DFT results

Calculations on a C atom (in CO; bonded to O, and to 3 Ti of the surface) of the adsorbed product of the step CoCp(CO)2 → Co(C5H5)(CO)* + CO* on bare Ti(0001) (coverage 0.84 per nm²) with PBEsol ΔSCF on r²SCAN+rVV10 geometries (remark: not checked against measurements; the product may have lower forms) yield a C 1s CLS (ref. C bonded to O and Co in gaseous Co(C5H5)(CO)2, work function of the adsorbate-free surface added) of -4.49 eV. Calculations on a C atom (in C6H5CoO; bonded to O and Co) of the adsorbed product of the step CoCp(CO)2 → Co(C5H5)(CO)* + CO* on clean (111) surface of aluminum (at a coverage of 0.91/nm²) with r²SCAN ΔSCF on r²SCAN+rVV10 geometries (remark: not checked against measurements; the product may have lower forms) yield a C 1s CLS (ref. C bonded to O and Co in gaseous Co(C5H5)(CO)2, work function of the adsorbate-free surface added) of -2.38 eV, an initial-state part of the C 1s shift (relative to C bonded to O and Co in gaseous CoCp(CO)2, after adding the adsorbate-free surface's work function) of 0.55 eV and a final-state (screening) part of the C 1s shift (relative to C bonded to O and Co in gaseous CoCp(CO)2, after adding the adsorbate-free surface's work function) of -2.93 eV. With r²SCAN ΔSCF on r²SCAN+rVV10 geometries, we obtain for a C atom (bonded to O and 2 Co) of intact adsorbed dicobalt hexacarbonyl tert-butylacetylene on adsorbate-free Ge(100) with buckled Ge-Ge dimers in a p(2×2) arrangement (at a coverage of 0.78/nm²) (remark: not checked against measurements; partly dissociated, with a bond stretched by over 18%; less sure, as electrons probably drifted into a level that the hole pulls down) a core-level C 1s binding-energy shift (relative to C bonded to O and Co in gaseous CCTBA, a mean over 6 such atoms) of -1.86 eV and a final-state (screening) part of the C 1s shift (relative to C bonded to O and Co in gaseous CCTBA, a mean over 6 such atoms) of -1.95 eV. Calculations on a C atom (in C6H17HfN2O; bonded to 3 H and N; one of 2 alike) of the adsorbed product of the step O-Hf(NEtMe)3* + H2O → O-Hf(NEtMe)2(OH)* + HNEtMe (earlier: Hf(NEtMe)4 binds at O-H and loses NEtMe as HNEtMe) on hydroxylated monoclinic ZrO2(-111), with 4.5 bridging OH per nm² (coverage 0.75 per nm²) with r²SCAN ΔSCF on r²SCAN+rVV10 geometries (remark: not checked against measurements; the product may have lower forms) yield a core-level C 1s binding-energy shift relative to C bonded to 3 H and N in gaseous Hf(NEtMe)4, a mean over 4 such atoms of -0.39 eV, a C 1s ΔE_i, initial-state part, relative to C bonded to 3 H and N in gaseous Hf(NEtMe)4, averaged over 4 such atoms of 0.25 eV and a final-state part of the C 1s binding-energy shift vs. the mean of 4 C atoms bonded to 3 H and N in gas-phase Hf(NEtMe)4 of -0.64 eV.